Ru2Ni [Cmcm], (001) surface, 6.3 Å film by r²SCAN -> mean distance to the nearest neighbour 2.531 Å, distance between the film's outermost nuclei 4.151 Å, shortest distance between two atoms 2.530 Å
Cd4HgO5 [I4/m], (001) surface, 7.1 Å film by HSE (remark: doubtful) -> electron affinity 4.90 eV
trigonal Al2AgAu2La [P-3m1, No. 164] by GGA-PBEsol -> elastic constant C33 122.5 GPa, elastic constant C44 39.05 GPa, Poisson's ratio (Hill average) 0.315, longitudinal speed of sound in a polycrystal 4.023 km/s, transverse speed of sound in a polycrystal 2.089 km/s, elastic Debye temperature 256.6 K
orthorhombic Zn5AuCa6 [Cmmm, No. 65], (010) facet, 15.3 Å thick by HSE -> calculated band gap 0.00 eV
tetragonal Al5Cu2NiRu6 [P4mm, No. 99], Fe_Ru (site 3 of 6), x_Fe = 16.7% by rev-vdW-DF2 -> density of states within about 0.4 eV of the Fermi level 0.976 states/eV per atom, spin polarisation near the Fermi level -9.37 %, net spin moment of the cell 1.409 μB, largest spin moment on one atom 1.277 μB
orthorhombic TiSe5 [Cmcm, No. 63] by HSE06+D3(BJ) (remark: doubtful: the k-points may have missed a band edge, or a crossing of bands) -> calculated gap between filled and empty levels 0.075 eV
Cs2SrCdAs2 [P-4m2], neutral As-on-Cd antisite, 48-atom cell, from the pure elements by HSE -> formation energy 1.27 eV
tetragonal Bi3Ba7O2 [I4/mmm, No. 139], W_Bi (9-fold site), 1 of 6 replaced by HSE -> density of states within about 0.4 eV of the Fermi level 0.199 states/eV per atom